crystal	symmetry	system	theory	result
PdPS	Pbcn	holes	HSE06 + spin-orbit coupling	thermoelectric power (TEP) at 900 K with doping of 1e+18 per cubic centimetre 804 μV K⁻¹; thermoelectric power (TEP) at 900 K with doping of 1e+19 per cubic centimetre 606 μV K⁻¹; thermoelectric power (TEP) at 900 K with doping of 1e+20 per cubic centimetre 407 μV K⁻¹; thermoelectric power (TEP) at 900 K with doping of 1e+21 per cubic centimetre 206 μV K⁻¹
Ag₂SO₄ (disilver sulfate)	I4̄2m, #121	electrons	r2SCAN + spin-orbit coupling	thermoelectric power (TEP) at 900 K with doping of 1e+18 per cubic centimetre -548 μV K⁻¹; thermoelectric power (TEP) at 900 K with doping of 1e+19 per cubic centimetre -352 μV K⁻¹; thermoelectric power (TEP) at 900 K with doping of 1e+20 per cubic centimetre -168 μV K⁻¹